Computed values

Te-doped In2O3 (Ia-3, 9.5×10²⁰ cm⁻³, 3.12% of In sites substituted), neutral dopants periodically arranged on sites of symmetry 3 with 6-fold oxygen coordination, undoped lattice constants from r2SCAN, SOC omitted / LAK on r2SCAN geometries (remark: the same calculation in HSE06 missed its lab check; another form is close in energy, and other methods may prefer it) / theoretical energy gap change due to doping, between the band edges of host character: 0.433 eV
HfS2:Cl (space group P-3m1) with Cl substituting 2.08% of S, [Cl_S] = 6.2×10²⁰ cm⁻³, non-SOC calculation, bulk layered phase, ordered array of charge-neutral dopants, undoped lattice constants from r2SCAN+rVV10 / TASK on r2SCAN+rVV10 geometries (remark: the same calculation in HSE06 missed its lab check) / theoretical energy gap change due to doping, between the band edges of host character: 0.026 eV
rutile GeO2 (P42/mnm) with Cl on 3.12% of the O sites (2.2×10²¹ cm⁻³), periodic array of neutral dopants, at the undoped r2SCAN lattice, no spin-orbit coupling / TASK on r2SCAN geometries (remark: the same calculation in HSE06 missed its lab check) / theoretical energy gap change due to doping, between the band edges of host character: -0.061 eV
Br-doped In2O3 (Ia-3, 4.8×10²⁰ cm⁻³, 1.04% of O sites substituted), periodically repeated neutral dopants, lattice constants fixed at the undoped r2SCAN values, no SOC / LAK on r2SCAN geometries (remark: the same calculation in HSE06 missed its lab check) / theoretical energy gap change due to doping, between the band edges of host character: 0.014 eV
Ge_Ga-substituted α-Ga2O3 (R-3c) at an Ge fraction of 1.56% on the Ga site, 6.5×10²⁰ cm⁻³, periodically repeated neutral dopants, lattice constants fixed at the undoped r2SCAN values, no SOC / TASK on r2SCAN geometries (remark: the same calculation in HSE06 missed its lab check) / theoretical energy gap change due to doping, between the band edges of host character: -0.071 eV
Ta-doped α-Ga2O3 (R-3c) with 6.25% of the Ga sites substituted (2.6×10²¹ cm⁻³), periodically repeated neutral dopants, lattice constants fixed at the undoped r2SCAN values, no SOC / LAK on r2SCAN geometries (remark: the same calculation in HSE06 missed its lab check; dopant states pin the Fermi level, so the carrier count is an estimate) / theoretical energy gap change due to doping, between the band edges of host character: 0.257 eV
diamond (Fd-3m) with Ge_C defects at a concentration of 2.8×10²¹ cm⁻³ (site fraction 1.56%), periodically repeated neutral dopants, lattice constants fixed at the undoped r2SCAN values, no SOC / r2SCAN meta-GGA (remark: the same calculation in HSE06 missed its lab check) / theoretical energy gap change due to doping, between the band edges of host character: -0.227 eV
Cl_O-substituted α-Ga2O3 (R-3c) at an Cl fraction of 1.04% on the O site, 6.5×10²⁰ cm⁻³, periodically repeated neutral dopants, lattice constants fixed at the undoped r2SCAN values, no SOC / r2SCAN meta-GGA (remark: the same calculation in HSE06 missed its lab check) / theoretical energy gap change due to doping, between the band edges of host character: 0.014 eV
V-doped 4H-SiC (P6₃mc, 1.56% of Si sites substituted, 7.6×10²⁰ cm⁻³), periodically repeated neutral dopants, k site coordinated by 4 C, r2SCAN lattice constants of the pristine host, site symmetry m, no SOC / r2SCAN meta-GGA (remark: not checked against measurements; another form is close in energy, and other methods may prefer it; other states lie between the host-like edges) / theoretical energy gap change due to doping, between the band edges of host character: 0.002 eV
anatase TiO2 (I41/amd) with Sn on 6.25% of the Ti sites (1.8×10²¹ cm⁻³), periodic array of neutral dopants, at the undoped r2SCAN lattice, no spin-orbit coupling / LAK on r2SCAN geometries (remark: the same calculation in HSE06 missed its lab check) / theoretical energy gap change due to doping, between the band edges of host character: 0.081 eV
InAlP2:Si (P-4m2, [Si] = 3.4×10²⁰ cm⁻³, 3.12% of In sites), ordered alloy phase, periodic dopants in the neutral charge state, undoped r2SCAN lattice vectors, spin-orbit effects omitted / TASK on r2SCAN geometries (remark: the same calculation in HSE06 missed its lab check; the band edge that is followed isn't the host's outermost in this method) / theoretical energy gap change due to doping, between the band edges of host character: -0.090 eV
Mg-doped AlSb (F-43m, 5.4×10²⁰ cm⁻³, 3.12% of Al sites substituted), ordered doping with neutral centers, lattice parameters constrained to undoped r2SCAN+rVV10 values, excluding spin-orbit coupling / TASK on r2SCAN geometries (remark: the same calculation in HSE06 missed its lab check) / theoretical energy gap change due to doping, between the band edges of host character: -0.022 eV